compound & space group & case & functional & result \\
\hline
Ta$_3$WNi$_2$N & No. 227 & - & DFT-r2SCAN & ΔH$_f$ -0.62 eV per atom \\
IrPt2 & P-3m1 & (0001) surface & DFT-r2SCAN & surface formation energy 1.72 J/m2 \\
RbSc$_7$Ta$_2$B$_{16}$O$_2$ & No. 166 & - & r2SCAN+rVV10 & shear modulus μ 169 GPa; Young modulus 395 GPa \\
Cd$_7$Sb$_2$Te$_4$ & No. 15 & - & r2SCAN+rVV10 & ΔH$_f$ -0.33 eV per atom \\